First-principles data

r2SCAN+U predicts that the (10-10) surface of Mn4Ta2O9 (space group P-3c1) has a surface energy of 1.01 J/m².